Computed values

tmm ligand loss from Ru(tmm)(CO)<sub>2</sub>* to give Ru(CO)<sub>2</sub>* and tmm* on Ru(10-15), tmm: trimethylenemethane by RPBE//rev-vdW-DF2 (remark: the saddle is mainly another motion than the bond's breaking) -> activation energy from the adsorbed reactant 0.27 eV